We ran PBEsol on L12 LaPb3 in Pm-3m (remark: doubtful: the average over energy may be far from the value at the Fermi level itself, and can even change the other way) and found that its density of states within about 0.4 eV of the Fermi level is 0.642 states/eV per atom. We ran PBE on a (100) film of ordered W0.5Mo0.5 (around 8 Å in thickness) and found that its work function is 4.04 eV.